Calculations on rhombohedral BaSnTe2 in R-3m with r2SCAN meta-GGA yield a formation energy of -1.12 eV per atom.

With r2SCAN meta-GGA, we obtain for orthorhombic calcium metaborate in Pbcn a formation energy of -2.91 eV per atom. Measurements on it find a formation enthalpy of -2031 kJ/mol (298 K).

Calculations on orthorhombic TiGe3O8 in Pmmm with HSE06 hybrid DFT yield a formation energy of -2.06 eV per atom.

Calculations on monoclinic AgCuHgZnBr6 in C2 with r2SCAN+rVV10 yield a formation energy of -0.58 eV per atom.